DFT results

## Ba2SrSb2 (space group P-3m1, no. 164)
vdW-DF2 results
wavenumber of the lowest-lying optical phonon at the Brillouin zone centre (negative if imaginary): 54.63 cm⁻¹

## ReCrB2 (space group Amm2, no. 38)
DFT (PBEsol) results
wavenumber of the lowest-lying optical phonon at the Brillouin zone centre (negative if imaginary): 194.9 cm⁻¹

## YNi4Ge (space group Cmmm)
DFT (PBEsol) results
wavenumber of the lowest-lying optical phonon at the Brillouin zone centre (negative if imaginary): 108.2 cm⁻¹

## Ti3Ir2NiZnAl2 (space group Amm2, no. 38)
DFT (PBEsol) results
wavenumber of the lowest-lying optical phonon at the Brillouin zone centre (negative if imaginary): 94.36 cm⁻¹